DFT results

## CsLaTe2 (space group R-3m)
DD-RSH-CAM with spin-orbit coupling results
computed excess of the least direct gap over the band gap by DD-RSH-CAM: 0.59 eV

## MgIn2SiP4 (space group I-42m, tetragonal)
DD-RSH-CAM with spin-orbit coupling results
computed excess of the least direct gap over the band gap by DD-RSH-CAM: 0.04 eV

## cadmium cyanamide (space group R3m, rhombohedral)
DD-RSH-CAM with spin-orbit coupling results
computed excess of the least direct gap over the band gap by DD-RSH-CAM: 0.46 eV

## Na2ZnGeS4 (space group Pc, monoclinic)
DD-RSH-CAM with spin-orbit coupling results
computed excess of the least direct gap over the band gap by DD-RSH-CAM: 0.00 eV

## Ba2MgCdTe4 (space group Pmc21, orthorhombic)
DD-RSH-CAM with spin-orbit coupling results
computed excess of the least direct gap over the band gap by DD-RSH-CAM: 0.00 eV

## Li4AgCl5 (space group R-3m, rhombohedral)
DD-RSH-CAM with spin-orbit coupling results
computed excess of the least direct gap over the band gap by DD-RSH-CAM: 0.00 eV

## antimony oxychloride (space group C2/m, monoclinic)
DD-RSH-CAM with spin-orbit coupling results
computed excess of the least direct gap over the band gap by DD-RSH-CAM: 0.00 eV

## zinc-blende ZnSe (space group F-43m, cubic)
DD-RSH-CAM with spin-orbit coupling results
computed excess of the least direct gap over the band gap by DD-RSH-CAM: 0.00 eV

## Bi2HgSe2Cl4 (space group C2/m, monoclinic)
DD-RSH-CAM with spin-orbit coupling results
computed excess of the least direct gap over the band gap by DD-RSH-CAM: 0.21 eV

## CsZnAs (space group Cmce, orthorhombic)
DD-RSH-CAM with spin-orbit coupling results
computed excess of the least direct gap over the band gap by DD-RSH-CAM: 0.00 eV

## GeCl3 (space group R-3, rhombohedral)
DD-RSH-CAM with spin-orbit coupling results
computed excess of the least direct gap over the band gap by DD-RSH-CAM: 0.00 eV

## Na3AlP2 (space group Ibam, orthorhombic)
DD-RSH-CAM results
computed excess of the least direct gap over the band gap by DD-RSH-CAM: 0.16 eV

## MgHgSe2 (space group P-4m2, tetragonal)
DD-RSH-CAM with spin-orbit coupling results
computed excess of the least direct gap over the band gap by DD-RSH-CAM: 0.00 eV

## Cs2SrH4 (space group I4/mmm, tetragonal)
DD-RSH-CAM with spin-orbit coupling results
computed excess of the least direct gap over the band gap by DD-RSH-CAM: 0.00 eV

## KBaCl3 (space group P3m1, trigonal)
DD-RSH-CAM with spin-orbit coupling results
computed excess of the least direct gap over the band gap by DD-RSH-CAM: 0.12 eV

## NaAlTe2 (space group Pna21, orthorhombic)
DD-RSH-CAM with spin-orbit coupling results
computed excess of the least direct gap over the band gap by DD-RSH-CAM: 0.00 eV